DFT results

Formula; Space group; Functional; Average volume per atom [Å³ per atom]
WNb6Pd; I4/mmm; HSE06; 17.2